Computed values

Formula  Symmetry  System  Functional  Remark  Result
ordered Mg0.75Zn0.25Se  P-43m, no. 215  Sb dopant on a Se site, 1 in 16  r2SCAN meta-GGA  -  net spin magnetic moment per cell 1 μB; max. atomic spin moment m_s 0.279 μB
SrTa4O11  P6322  Mn substituting for Ta (site 2 of 2), 1 in 8  PBEsol+SOC  -  net spin magnetic moment per cell 2.007 μB; max. atomic spin moment m_s 1.854 μB; largest orbital moment magnitude on any atom 0.025 μB
α-vanadia  Pmmn, no. 59  Pb dopant on a vanadium site, 1 in 8  r2SCAN+rVV10  -  net spin magnetic moment per cell 1 μB; max. atomic spin moment m_s 0.860 μB
mercury zinc sulfide (HgZn2S3)  R3m, no. 160  Cu dopant on a Zn site (site 1 of 2), 1 in 8  DFT (PBEsol)  doubtful  net spin magnetic moment per cell 0.382 μB; max. atomic spin moment m_s 0.094 μB
BiSBr  P21/m  neutral Bi vacancy, 24-atom cell  rVV10  -  net spin magnetic moment per cell 1 μB; max. atomic spin moment m_s 0.250 μB
tungsten aluminum oxide (WAlO4)  C2/m, no. 12  Sb dopant on a W site, 1 in 6  optB88-vdW  doubtful  net spin magnetic moment per cell 0.009 μB; max. atomic spin moment m_s 0.002 μB
Mg6SiO8  Fm-3m, no. 225  Au dopant on a Mg site, 1 in 12  DFT-LDA  doubtful  net spin magnetic moment per cell 0.499 μB; max. atomic spin moment m_s 0.250 μB
zinc-blende aluminium phosphide  F-43m, no. 216  Br dopant on a P site, 6.25% Br  DFT-LDA  doubtful  net spin magnetic moment per cell 0.126 μB; max. atomic spin moment m_s 0.004 μB
CaTiGe2O7  C2, no. 5  P dopant on an O site (site 2 of 4), 1 in 21  DFT-LDA  -  net spin magnetic moment per cell 1 μB; max. atomic spin moment m_s 0.713 μB
manganese copper telluride (MnCu3Te4)  P-43m, no. 215  neutral Cu-on-Mn antisite defect, 32-atom cell  HSE12  doubtful  net spin magnetic moment per cell 5.77 μB
BaMgS2O8  R-3, no. 148  vanadium dopant on a S site, 16.7% V  rMS-RPBEl  -  net spin magnetic moment per cell 1 μB; max. atomic spin moment m_s 0.609 μB
gallium aluminum arsenide (GaAl2As3)  P3m1, no. 156  Ge dopant on an As site (next to 1 Al and 3 Ga), 1 in 12  optB88-vdW  doubtful  net spin magnetic moment per cell 0.020 μB; max. atomic spin moment m_s 0.005 μB